DFT results

| Compound | Space group | Method | Result |
|---|---|---|---|
| CaMoF<sub>6</sub> | R-3, #148 | r²SCAN+U | magnitude of e²qQ/h at the Mo site 9.32 MHz; highest NQR transition frequency for Mo 2.80 MHz; electric field gradient (EFG) V<sub>zz</sub> at fluorine nuclei 8.56 ×10²¹ V/m²; EFG asymmetry parameter η at the F site 0.34 |
| KCaLaCl<sub>6</sub> | P-31c, #163 | r²SCAN+rVV10 | magnitude of e²qQ/h at the Ca site 0.393 MHz; highest NQR transition frequency for Ca 0.084 MHz; electric field gradient (EFG) V<sub>zz</sub> at lanthanum nuclei 4.51 ×10²¹ V/m²; EFG asymmetry parameter η at the La site 0.00; magnitude of e²qQ/h at the La site 22.5 MHz; highest NQR transition frequency for La 4.81 MHz |
| ZnInF<sub>5</sub> | C2/c, #15 | DFT (r2SCAN) | magnitude of e²qQ/h at the In site 154 MHz; highest NQR transition frequency for In 25.3 MHz |
| LiPuHfS<sub>4</sub> | Imma, #74 | DFT (r2SCAN) | magnitude of e²qQ/h at the Hf site 668 MHz; highest NQR transition frequency for Hf 142 MHz |